First-principles data

Cd3Mg3Se4Te2 in P3m1, neutral Mg_Se (site 2 of 4), vs. pure elements, 48 atoms/cell
functional: PET-OMat-S (machine-learned potential)
defect formation energy: 4.43 eV

Ti3AlN in Cmcm
functional: r2SCAN meta-GGA
density of states within about 0.4 eV of the Fermi level: 0.599 states/eV per atom
shear modulus (Hill average): 111.2 GPa
Young's modulus (Hill average): 269.8 GPa
Poisson's ratio (Hill average): 0.213
longitudinal speed of sound in a polycrystal: 8.292 km/s
transverse speed of sound in a polycrystal: 5.006 km/s

SnZn2As3 (010) surface in Cc, film 18.3 angstroms in thickness
functional: HSE06 hybrid DFT
density of states within about 0.2 eV of the Fermi level: 0.374 states/eV per atom

Ac2SrS2H4 in I4/mmm
functional: DFT (PBEsol)
elastic Debye temperature: 320.0 K

Sc3Te4 in Pbam, I_Te (4-fold site), 1 out of 16
functional: r²SCAN+SOC
density of states within about 0.4 eV of the Fermi level: 0.447 states/eV per atom

Mg2GeSiO6 (010) surface in P21/c, film 5.0 angstroms in thickness
functional: HSE06 hybrid DFT
mean distance to the nearest neighbour: 1.782 Å
distance between the film's outermost nuclei: 4.395 Å
shortest distance between two atoms: 1.641 Å

Cd3S2Se (010) surface in Cc, film 7.3 angstroms in thickness
functional: HSE06 hybrid DFT
electron affinity: 3.98 eV

MnGeTe3 in R-3
functional: r2SCAN meta-GGA
density of states within about 0.2 eV of the Fermi level: 0.370 states/eV per atom
spin polarisation near the Fermi level: 99.82 %
largest spin moment on one atom: 4.239 μB

cubic perovskite SrSiO3
functional: HSEsol
calculated widest gap near the Fermi level: 4.744 eV
calculated gap between filled and empty levels: 4.744 eV

TiCu2Rb2S4 in P42/mcm, substitutional vanadium impurity at the Ti site, 1 out of 4
functional: HSE06 hybrid DFT
calculated gap between filled and empty levels: 1.810 eV
net spin moment of the cell: 1 μB
largest spin moment on one atom: 0.971 μB

Al2MgGeO6 in C2/c
functional: HSE06 hybrid DFT
calculated band gap: 4.59 eV

GaInPSb in Cm, Al_In (next to 1 P and 3 Sb), 1 out of 9
functional: r2SCAN meta-GGA
substitution energy: -0.44 eV

La2Mg5Ca (100) surface in I4/mmm, film 7.4 angstroms in thickness
functional: r2SCAN meta-GGA
mean distance to the nearest neighbour: 3.217 Å
distance between the film's outermost nuclei: 5.290 Å
shortest distance between two atoms: 3.103 Å

Ni2ZnBa3O6 in C2
functional: rigid-ion Morse (force field)
volume: 17.2 Å³ per atom

LaMgSb2 in P4/nmm
functional: DFT (PBEsol)
density of states within about 0.4 eV of the Fermi level: 0.491 states/eV per atom

MgZr4Cu in P4/mmm, (110) surface, 8.8 Å film
functional: HISS
work function: 3.53 eV

MoPdRh7 in Imm2
functional: r2SCAN meta-GGA
density: 12.16 g/cm³
mean distance to the nearest neighbour: 2.643 Å
lattice constant a: 3.820 Å
lattice constant b: 8.120 Å
lattice constant c: 8.123 Å
mean distance from Pd to its 12 nearest neighbours: 2.735 Å

Ca2MgCu4 in I4/mcm, Sc substituting for Mg, 1 in 4
functional: AM05
remark: doubtful: it includes the strain energy of another functional's geometry
substitution energy: -0.12 eV

Ge3Si4C3 in Cm, neutral V_Si (next to 3 Ge and 1 Si), vs. pure elements, 30 atoms/cell
functional: SevenNet-l3i5 (machine-learned potential)
defect formation energy: 0.23 eV

Co3TaTi2 in Imma
functional: DFT (PBEsol)
remark: without LO-TO splitting
top optical phonon: 316 cm⁻¹

AlAg2Ba (10-10) surface in P63/mmc, film 11.9 angstroms in thickness
functional: DFT (PBEsol)
calculated band gap: 0.00 eV

Y3Sb2S (11-20) surface in P-3m1, film 12.5 angstroms in thickness
functional: HSE06 hybrid DFT
remark: doubtful: it includes the strain energy of another functional's geometry
surface energy: 1.01 J/m²

Nb3AsTe3 in P63/m, Se_Te, 1 out of 18
functional: r2SCAN meta-GGA
lattice constant a: 10.45 Å
lattice constant c: 3.580 Å
mean distance from the doped site to its 4 nearest neighbours: 2.676 Å
change in volume per atom: -0.626 %

AlIn3As4 in R-3m, Pb_In (site 2 of 2), 1 out of 12
functional: DFT-LDA
remark: doubtful: it includes the strain energy of another functional's geometry
substitution energy: 0.34 eV

InZr4N3 in P63/mmc, C_N (site 2 of 2), 1 out of 18
functional: DFT-LDA
density of states within about 0.4 eV of the Fermi level: 0.279 states/eV per atom

La3Pd in Cmcm, (110) surface, 11.0 Å film
functional: HSE12
remark: doubtful: it includes the strain energy of another functional's geometry
surface energy: 0.87 J/m²

RhO2 in Pa-3, (111) surface, 8.3 Å film
functional: r²SCAN+D3(BJ)-ATM
surface energy: 1.75 J/m²

Mo2Se3Te in R3m, neutral V_Se (site 1 of 3), periodic cell with 24 atoms
functional: DFT-LDA
calculated gap between filled and empty levels: 0.110 eV

NiMnCl6 in P-31m, neutral H_i, periodic cell with 24 atoms
functional: DFT-LDA
net spin moment of the cell: 16 μB
largest spin moment on one atom: 3.411 μB

AlTlFr2F6 in Fm-3m
functional: HISS
mean electron mass: 1.05 electron masses

MoCu2Se4, substitutional vanadium impurity at the Mo site in a sheet, 1 out of 4
functional: r2SCAN meta-GGA
lattice constant a: 5.535 Å
height between the outermost atoms: 2.809 Å
mean distance from the doped site to its 4 nearest neighbours: 2.304 Å
change in area per atom: -0.342 %

Sc8P2As2Bi3Sb in C2/m
functional: r2SCAN meta-GGA
volume: 23.1 Å³ per atom